Simulation summary

r2SCAN run on RhRuNiNb (Pmmm, no. 47) finished: Vzz(Rh) = 4.24 ×10²¹ V/m², quadrupole asymmetry parameter for rhodium = 0.61
r²SCAN shifted to the HSE06 gap run on Tc2CaSrO8 (I-4, no. 82) finished: index of refraction at 589 nm for light polarized perpendicular to the c-axis = 2.32, index of refraction for c-polarized light (589 nm) = 2.35